polar orthorhombic ZrO2, Cu at the Zr position by DD-RSH-CAM → nearest-neighbour Cu–O distance, charge state -2 2.00 Å, off-center displacement of Cu (charge state -2) 0.25 Å, nearest-neighbour Cu–O distance, charge state -3 2.08 Å, off-center displacement of Cu (charge state -3) 0.27 Å
alpha-BeO, Cu at an interstitial site by HSE06 (remark: this charge state isn't settled) → nearest-neighbour Cu–O distance, charge state -3 1.79 Å, nearest-neighbour Cu–O distance, charge state -4 1.91 Å
trigonal YOF, Cu at the Y position by r²SCAN (remark: this charge state isn't settled) → nearest-neighbour Cu–O distance, charge state -2 1.92 Å, off-center displacement of Cu (charge state -2) 0.94 Å, nearest-neighbour Cu–O distance, charge state -4 1.90 Å, off-center displacement of Cu (charge state -4) 0.96 Å
rhombohedral BaTiO3, Cu at the Ba position by HSE06 → nearest-neighbour Cu–O distance, charge state +1 1.84 Å, off-center displacement of Cu (charge state +1) 1.51 Å, nearest-neighbour Cu–O distance, charge state 0 1.96 Å, off-center displacement of Cu (charge state 0) 1.39 Å, nearest-neighbour Cu–O distance, charge state -1 2.13 Å, off-center displacement of Cu (charge state -1) 0.84 Å
monoclinic HfO2 (space group P21/c), Cu on Hf's site by r²SCAN → nearest-neighbour Cu–O distance, charge state -3 1.92 Å, off-center displacement of Cu (charge state -3) 0.94 Å
cubic SrTiO3 (space group Pm-3m), Cu on Ti's site by r²SCAN → nearest-neighbour Cu–O distance, charge state -1 1.98 Å, off-center displacement of Cu (charge state -1) 0.00 Å, nearest-neighbour Cu–O distance, charge state -3 2.01 Å, off-center displacement of Cu (charge state -3) 0.08 Å